Calculated properties

| formula | symmetry | case | functional | remark | result |
|---|---|---|---|---|---|
| aqueous cleavage of the Ti-N bond of Ti(NH2)3-NHTi(NH2)3 (a cluster model of a nitrogen-rich nitride of Ti) by H3PO4 | - | 3 further explicit waters, etchant at 1 mol/L, a path on which the metal first binds the new group | ωB97M-V/SMD//B3LYP-D4 | this method missed its lab check; rough, as its top isn't a saddle; the metal has fewer neighbors than in many solids, so may react far more easily than its film; the metal may hold too few waters; ωB97M-V's barriers on metals are below measured ones; forms with a further bridge, which can be much lower, were left out | gas-phase electronic energy component of the Gibbs free energy of activation at 25 °C 134.5 kJ mol⁻¹; implicit solvation contribution to the free energy barrier at 25 °C -74.5 kJ mol⁻¹; ZPE contribution to ΔG‡ at 25 °C -6.1 kJ mol⁻¹; thermal enthalpy term in the activation free energy at 25 °C 0.1 kJ mol⁻¹; -TΔS term in the Gibbs free energy barrier at 25 °C -0.8 kJ mol⁻¹ |
| amorphous Ga-Zn oxide (Ga:Zn = 5:1) | - | Ga atom (neighbours O at 1.82, 1.83, 1.84 and 1.87 Å; nearest metal Ga at 3.08 Å; 4.81 Å from the defect) at an O vacancy (charge +1; the missing O was bonded to 2 Ga and 1 Zn; nearest metals Ga at 1.8 Å, Zn at 2.0 Å, Ga at 2.7 Å, Ga at 3.2 Å and Ga at 3.7 Å) | LAK on r2SCAN geometries | a learned potential made the glass; this form is never the stable one in HSE06 | atomic s spin population ρ<sub>s</sub> in the PAW sphere 0.003 electrons; p component of the local spin magnetization in the PAW sphere 0.002 electrons; d contribution to the atomic spin moment inside the PAW sphere 0.001 electrons |
| Zr on W's site beside a vacancy of Se in free-standing monolayer 2H-WSe2 | - | - | DFT-HSE06 | - | ground-state charge for electron chemical potential at midgap -1 e; stable charge state, max. 0.00 e; lowest accessible stable charge state q -2 e |
| bare Mo(110) slab | - | surface Mo atom (bonded to 10 Mo, and to N of the adsorbate; 0.2 Å above the adsorbate-free surface's top heavy atom; one of 4 alike) beside the adsorbed product of the step Ta(NMe2)5 → Ta(NMe2)4* + NMe2*, coverage 0.89 per nm² | r2SCAN on r2SCAN+rVV10 geometries | the product may have lower forms | Bader charge on Mo in the ground state 0.13 e; net Bader charge of the core-ionized molybdenum atom, core-hole charge included -0.33 e; highest minus lowest initial-state Mo 3d5/2 core-level shift (CLS) among like atoms 0.10 eV |
| gas-phase abstraction reaction of SiH<sub>2</sub>Cl<sub>2</sub> with SiCl<sub>3</sub> to give SiH<sub>2</sub>Cl and SiCl<sub>4</sub> | - | - | transition-state theory with Eckart tunneling on ωB97M-V//ωB97X-D3(BJ) | - | log₁₀[k<sub>∞</sub>(100 °C)/(cm³ molec⁻¹ s⁻¹)] -24.0; log₁₀[k<sub>∞</sub>(200 °C)/(cm³ molec⁻¹ s⁻¹)] -21.8; log₁₀[k<sub>∞</sub>(300 °C)/(cm³ molec⁻¹ s⁻¹)] -20.3; log₁₀[k<sub>∞</sub>(400 °C)/(cm³ molec⁻¹ s⁻¹)] -19.2 |
| gas-phase dissociation SrMe2 → SrMe + CH3 | - | - | B2GP-PLYP-D3(BJ)//ωB97X-D3(BJ) | not checked against measurements | BDE at 0 K 1.87 eV |
| amorphous indium gallium zinc oxide with an atomic ratio of In:Ga:Zn = 1:1:2 | - | In atom (bonded to 6 O at 2.06 to 2.30 Å), defect-free, quenched sample 1 | HSE06 on r2SCAN geometries | such values missed their lab check, which had only other elements; a learned potential made the glass; the sign means little, as η is near 1 | ¹¹⁵In quadrupolar coupling constant C_Q 192 MHz |
| ordered Hf<sub>0.5</sub>Zr<sub>0.5</sub>O<sub>2</sub> | Pc, No. 7 | Ge<sub>Hf</sub>, polar orthorhombic phase, Hf and Zr in alternate (001) planes, charge +1, spin 1/2, about C1 symmetry, nucleus: O with 2 Hf at 2.05 to 2.13 Å and 1 Zr at 2.17 Å, 4.99 Å from the atom with the most spin | DD-PBE0 on HSE06 geometries | - | ¹⁷O hyperfine coupling (A<sub>xx</sub> + A<sub>yy</sub> + A<sub>zz</sub>)/3 -2.94 MHz; oxygen-17 anisotropic hyperfine constant b, defined by A∥ = a + 2b -3.32 MHz; C<sub>Q</sub>(¹⁷O) 1.07 MHz; local spin population from Voronoi analysis 0.019 electrons |
| amorphous indium gallium zinc oxide with an atomic ratio of In:Ga:Zn = 4:2:3 | - | O atom (bonded to 2 In and 1 Ga at 1.88 to 2.11 Å), defect-free, quenched sample 1 | DFT-r2SCAN | such values missed their lab check; a learned potential made the glass | ¹⁷O QCC (C_Q) 4.26 MHz; quadrupolar asymmetry parameter η<sub>Q</sub> 0.43 |
| Si2ON2 | Cmc21 | vanadium (V, which isn't a vacancy) on Si's site | DFT-r2SCAN | - | number of unpaired electrons per defect of charge +1 0.0; number of unpaired electrons per defect of charge 0 1; number of unpaired electrons per defect of charge -1 2; number of unpaired electrons per defect of charge -2 3; m<sub>loc</sub>(V), q = 0, PAW-sphere projection 0.96 μ_B; m<sub>loc</sub>(V), q = -1, PAW-sphere projection 1.80 μ_B |
| palladium–cesium neutral-atom pair in isolation | - | lowest electronic state found | scalar-relativistic r2SCAN | - | ΔE from the lowest to the next-lowest electronic configuration found at R = 0.6 Å 0.54 eV; ΔE from the lowest to the next-lowest electronic configuration found at R = 0.7 Å 0.11 eV; ΔE from the lowest to the next-lowest electronic configuration found at R = 0.8 Å 0.16 eV; ΔE from the lowest to the next-lowest electronic configuration found at R = 0.9 Å 0.81 eV |
| model SiOCH: methylated a-SiO<sub>2</sub>, 2.8 Si-CH<sub>3</sub> nm⁻², 1.4 OH nm⁻² | - | reaction O-[C3H9Si]* + AlEt3 → O-AlEt2* + [C3H9Si]Et (AlEt3 = triethylaluminium) at a full inhibitor layer of (dimethylamino)trimethylsilane (bound by SiMe3(NMe2) + H* → SiC3H9* + C2H7N; 0.7 per nm²), 1.45 nm² cell, gas at 10 Pa | transition-state theory on r2SCAN+rVV10 | not checked against measurements; one patch of a glass that a learned potential made; the slab may have a lower form; with estimated vibrations | log10 of the site-normalised net rate (s⁻¹) at 150 °C, parallel reactions not considered -14.7; log10 of the site-normalised net rate (s⁻¹) at 250 °C, parallel reactions not considered -12.7; log10 of the site-normalised net rate (s⁻¹) at 350 °C, parallel reactions not considered -11.3 |
| atomic hydrogen incorporated interstitially just below the (111)-oriented Ir surface | - | the most weakly bound atom of an adsorbed layer of 10.3 H atoms/nm² (6 per cell), with the others left on the surface, most stable site up to 2.15 Å deep | rev-vdW-DF2 | metastable, as a structure with another adatom moved lies lower | lowest of three vibrational eigenfrequencies with only the H atom free to move 626 1/cm; median of the three hydrogen vibration frequencies in the rigid-lattice approximation 790 1/cm; highest of the three H normal-mode frequencies in a rigid host 1525 1/cm |
| θ-Al2O3 | C2/m | interstitial H, charge 0, spin 1/2, about Cs symmetry, nucleus: Al with 6 O at 1.85 to 2.01 Å, 4.01 Å from the atom with the most spin, mean of 2 alike | DFT-HSE06 | this charge is never the stable one; the isotropic part lacks core polarization | ²⁷Al isotropic hyperfine coupling constant 16.6 MHz; ²⁷Al anisotropic hyperfine constant b (A∥ = a + 2b) 1.30 MHz |
| Ag/GaAs(110) (single adatom, bare surface) | - | unreacted with the surface | DFT-PBEsol | the same calculation in r2SCAN+rVV10 missed its lab check | E<sub>bind</sub> vs. free atom (> 0 if bound) 1.88 eV |
| SiH3N(C(CH3)(NCH3))(CH3) adsorbed on Si-terminated IrSi(011) (axes b < a < c) | - | - | detailed balance with unit sticking on optB88-vdW//rev-vdW-DF2 | the same calculation in rev-vdW-DF2 missed its lab check on binding energies; some starts fell apart, so it may be short-lived | log10 of the desorption rate constant in s⁻¹ at 200 °C 0.3; log10 of the desorption rate constant in s⁻¹ at 300 °C 3.5; log10 of the desorption rate constant in s⁻¹ at 400 °C 5.7 |
| XeF<sub>2</sub> on mono-H-terminated Ge(100)-(2×1), both dimer atoms carrying one H each | - | coverage 0.78 per nm², reacted: split into Xe (unbound) and 2 × F (on Ge), 2 Xe-F bonds opened | RPBE-D3//r2SCAN+rVV10 | not checked against measurements; other products may be lower | adsorption energy of the reacted state relative to the gas-phase molecule (negative if exothermic) -4.80 eV |
| D023 ZrAl<sub>3</sub> | I4/mmm, No. 139 | - | r2SCAN + Boltzmann transport with electron-phonon scattering | this method missed its lab check | phonon-limited electrical resistivity along a at 295 K 8.36 μΩ-cm; c-axis phonon-limited resistivity at 295 K 16.4 μΩ-cm; phonon-limited electrical resistivity at 295 K from the direction-averaged conductivity 9.99 μΩ-cm; phonon-limited electron mean free path at 295 K, calculated as ρλ divided by the phonon-limited resistivity 19.1 nm |
| CH<sub>3</sub>CNHCH* dissociation to CH<sub>3</sub>CNHC* + H* at the (0001) surface of ruthenium | - | - | rev-vdW-DF2 | not checked against measurements | energy of reaction with all species adsorbed separately -0.28 eV |
| dissociation of gaseous ZnCl<sub>2</sub>(PH<sub>3</sub>) into ZnCl<sub>2</sub> and PH<sub>3</sub> | - | - | B2GP-PLYP-D3(BJ)//ωB97X-D3(BJ) | not checked against measurements | BDE at 0 K 0.45 eV |
| clean TiN(100) surface | - | inhibitor layer of ethanethiol (bound by EtSH → C2H5S* + ½ H2), 1.78 nm² cell | optB88-vdW//r2SCAN+rVV10 | r2SCAN+rVV10 missed its lab check on layers' densities and losses | reaction energy per added molecule from 3.9 to 4.5 per nm² -1.33 eV; reaction energy per added molecule from 4.5 to 5 per nm² -1.09 eV |
| OSG (SiCOH) with two methyl groups per three Si atoms (modeled as Si<sub>27</sub>C<sub>18</sub>O<sub>45</sub>H<sub>54</sub>) | - | reaction Si-O + H2S → Si-SH + H-O of one molecule with one Si-O bond, at one 1.63 Å bond picked for a low transition state, with the attacked Si bonded to 4 O, and the leaving O to 2 Si at an angle of 126° to the bond | rev-vdW-DF2 on r2SCAN+rVV10 geometries | the same calculation in r2SCAN+rVV10 missed its lab check on reaction energies; the glass is a bond-switching model | Δ<sub>r</sub>E relative to the infinitely separated molecule and glass, negative if exoergic 0.20 eV |
| 4H-SiC | P6<sub>3</sub>mc, No. 186 | Sn<sub>C</sub>, on the 2b site with 4 Si neighbours at a mean 1.88 Å, in the growth that favours it most, with chemical potentials relative to the elements of 0 eV for Sn and -0.59 eV for C | r2SCAN with HSE06 band edges | not converged with the cell's size; the defect may not keep this charge in a larger cell; not checked against measurements | E<sub>f</sub>(q = -1, E<sub>F</sub> = E<sub>VBM</sub>) 11.35 eV; E<sub>f</sub>(q = -2, E<sub>F</sub> = E<sub>VBM</sub>) 15.14 eV |
| aqueous-phase reaction of In(OH)<sub>2</sub>(OInF(OH)(H<sub>2</sub>O))(H<sub>2</sub>O) with H<sub>2</sub>O<sub>2</sub> to give InF(OH)(OOH)(H<sub>2</sub>O) and In(OH)<sub>3</sub>(H<sub>2</sub>O) | - | undissociated molecules at 1 mol/L in pure water, no explicit solvent | PBE0-D3(BJ)/SMD//B3LYP-D4 | checked against only a few measurements | free energy of reaction ΔG<sub>r</sub> (T = 25 °C) 52.4 kJ mol⁻¹ |
| hydrogen–vacancy complex (one H in V_O) in amorphous InGaZnO<sub>4</sub> quenched at a rate of 3 K ps⁻¹ | - | 22 sampled sites that can trap electrons, Fermi level at the conduction band minimum | DFT-r2SCAN | a learned potential made the glass; not checked against measurements | fraction of sites with stable charge state +1 100 % |
| Al(CH<sub>3</sub>)<sub>3</sub>* on acac-precovered Al<sub>3</sub>Sc(111) (mixed Al–Sc termination, 2.5 acac ligands/nm²) | - | 2.03 nm² cell, acac: acetylacetonate | rev-vdW-DF2 | the layer rearranges into a higher form than its reference, and a lower one may exist | sum of net atomic Bader charges over the adsorbate -0.35 e; ΔΦ (after minus before adsorption) -0.06 eV; maximum harmonic vibrational wavenumber of the adsorbate 3011 1/cm |
| the 180° domain wall on (10-10) in wurtzite Al0.667Yb0.333N | - | the zigzag inversion boundary IDB*, one random arrangement of 216 sites | r2SCAN+rVV10 | not checked against measurements | σ<sub>DW</sub> 155 mJ/m²; average Peierls-type barrier for one-step motion of a flat domain wall 371 mJ/m² |
| AlMe2Cl adsorbed on GaN(10-10), with one F on each top Ga and one H on each top N | - | coverage 1.01 per nm², intact | r2SCAN+rVV10 | at best metastable, as a reacted form is lower in r2SCAN+rVV10 | shortest bond from adsorbate Al to surface F 1.89 angstrom; minimum H-bond length, surface N-H···Cl (H···acceptor distance) 2.48 angstrom; maximum change in Al–Cl bond length upon adsorption 0.086 angstrom; maximum change in Al–C bond length upon adsorption 0.021 angstrom |
| oxygen in-diffusion at Rh(111) | - | the most weakly bound atom of an adsorbed layer of 10.6 O atoms/nm² (6 per cell), with the others left on the surface, from its most stable site up to 2.15 Å deep to that 2.15 to 4.3 Å deep | BEEF-vdW on rescaled rev-vdW-DF2 geometries | not checked against measurements | overall barrier height excluding zero-point energy 1.87 eV |
| gaseous Ir(hfac)(cod)⁺ | - | doublet, cation of: (1,5-cyclooctadiene)(hexafluoroacetylacetonato)iridium | ωB97X-D3(BJ) | - | Hirshfeld charge on Ir 0.48 e; Hirshfeld charge on the hexafluoroacetylacetonato ligand -0.03 e; Hirshfeld charge on the 1,5-cyclooctadiene ligand 0.54 e; Hirshfeld spin population on the Ir atom 0.93; Hirshfeld spin population on the hexafluoroacetylacetonato ligand 0.03; Hirshfeld spin population on the 1,5-cyclooctadiene ligand 0.04 |
| one Ni atom on free-standing monolayer h-BN with a single B vacancy whose 3 rim atoms are replaced by O | - | - | RPBE on r2SCAN+rVV10 geometries | the same calculation in r2SCAN+rVV10 missed its lab check | maximum binding energy over all sites, relative to the free atom (positive = bound) -0.09 eV; lowest-energy-site energy with respect to an adatom on the pristine monolayer 0.52 eV |
| gaseous Mo(CNMe) | - | name: (methyl isocyanide)molybdenum | B2GP-PLYP-D3(BJ)//ωB97X-D3(BJ) | not checked against measurements; a ground state's spin is unsure; spin-contaminated | AIE 5.14 eV; vertical EA 0.67 eV; AEA 0.72 eV |